Simulation summary

formula, symmetry, functional, density of electronic states at εF [per eV per atom]
Nb8Zn, I4/mmm, r²SCAN, 0.95
Ba3LaB24, P4/mmm, r²SCAN, 0.050
Ba-Pd-Ga compound BaPd4Ga6, "P-6m2, no. 187", r²SCAN, 0.31
CrSi2, I4/mmm, r²SCAN, 0.054
SrFeIrAs2, I-4m2, r²SCAN, 0.63
Pt-Cu-In compound PtCuIn, "P4/nmm, no. 129", r²SCAN, 0.38
Ca8N (calcium nitride), "Fm-3m, no. 225", r²SCAN, 0.73
Sr-Ca-Zn-Ga compound Sr2CaZn4Ga3, "P-4m2, no. 115", r²SCAN, 0.52
Ba-Mg-Ag-Ga compound BaMg2Ag2Ga2, "R-3m, no. 166", r²SCAN, 0.57
Ca3Ni6PdB2, R-3m, r²SCAN, 0.20
AsPtS4, "C2/m, no. 12", r²SCAN+rVV10, 0.54
Mg8IrAg2, Immm, r²SCAN, 0.30
Y3AgAl2, P4/mmm, r²SCAN, 0.60
ErNiGe2 (erbium nickel germanide), "Cmcm, no. 63", r²SCAN, 0.37
SrGa, P-1, r²SCAN, 0.55
Ti2NbSi, Cmcm, r²SCAN, 0.66